Calculated properties

SrCaHgAs2 (space group Cmc21); r2SCAN+rVV10; average electron effective mass: 0.13 m0
Ba2HfO4 (space group I4/mmm); r²SCAN; average electron effective mass: 0.56 m0